{"formula": "adsorbed W monomer on a pseudomorphic Ru double layer on Cu(111)", "xc": "transition-state theory on RPBE", "remark": "not checked against measurements; the adatom is partly embedded, or the surface buckles under it; probably depends on the cell's size; the added element's arrangement is assumed; the prefactor is assumed, and may be tenfold off", "adatom hop rate per path along the easy diffusion direction at 25 °C [s⁻¹]": 1.5e-06, "adatom hop rate per path along the easy diffusion direction at 100 °C [s⁻¹]": 0.010, "adatom hop rate per path along the easy diffusion direction at 250 °C [s⁻¹]": 270, "adatom hop rate per path along the easy diffusion direction at 400 °C [s⁻¹]": 80000}
{"formula": "cubic ordered AlSb0.125As0.875", "sg": "#216", "case": "Fe interstitial defect (Fe(i)), ordered alloy, elemental reference states for all atomic chemical potentials", "xc": "r2SCAN with HSE06 band edges", "remark": "a lower state may be missing; not checked against measurements", "formation energy (EF = Eg/2) [eV]": 1.90, "favored charge state for the Fermi level at the gap center [e]": 1}
{"formula": "the reaction MoH2* + H* → MoH* + H2* on Si-terminated Mo5Si3(110)", "xc": "harmonic transition-state theory on optB88-vdW//rev-vdW-DF2", "remark": "the same calculation in rev-vdW-DF2 missed its lab check on barriers; a much lower path may exist", "log10(kf/s⁻¹) at 200 °C, per site at unit coverages": -8.2, "log10(kf/s⁻¹) at 300 °C, per site at unit coverages": -4.5, "log10(kf/s⁻¹) at 400 °C, per site at unit coverages": -1.9, "log10 of the reverse rate constant in s⁻¹ at 300 °C, per site at unit coverages": 0.0}
{"formula": "ZnO", "case": "substitutional Pt impurity at the Zn site (Pt(Zn)), net spin moment: 0 μB for charge 0, 1 μB for charge -1, metastable defect configuration for charge 0", "xc": "r2SCAN meta-GGA", "remark": "one charge would lose its carrier to a band; such energies were too low in their lab check", "optical ionization energy (vertical) for electron detrapping from charge -1 [eV]": 0.62, "photon energy of vertical emission on hole capture at charge -1, if radiative [eV]": 0.64}